DFT results

compound	symmetry	theory	remark	result
rhombohedral TaS	R-3m	HSE06	without LO-TO splitting	highest-frequency Γ mode without LO–TO splitting 181 cm^-1
orthorhombic Ag2GeS2Te	Cmc21	PBEsol	-	lowest q = 0 optical phonon frequency ν_opt (minus sign if imaginary) 22.90 cm^-1